Crystal, Symmetry, Method, Result
CsCrH4, C2/m, DFT (r2SCAN), mean Bader atomic volume of cesium 38.5 Å3; mean Bader atomic volume of chromium 10.9 Å3; mean Bader atomic volume of hydrogen 10.6 Å3
orthorhombic MoBaON2, C222_1, DFT (r2SCAN), mean Bader atomic volume of barium 21.9 Å3; mean Bader atomic volume of molybdenum 9.8 Å3; mean Bader atomic volume of oxygen 12.8 Å3; mean Bader atomic volume of nitrogen 13.6 Å3
orthorhombic AlCu5Pt6, Cmmm, DFT (r2SCAN), mean Bader atomic volume of platinum 17.9 Å3; mean Bader atomic volume of copper 10.1 Å3; mean Bader atomic volume of aluminum 4.7 Å3
Hf4GaC2Bi, P-6m2, DFT (r2SCAN), mean Bader atomic volume of hafnium 13.9 Å3; mean Bader atomic volume of gallium 24.4 Å3; mean Bader atomic volume of carbon 14.4 Å3; mean Bader atomic volume of bismuth 28.4 Å3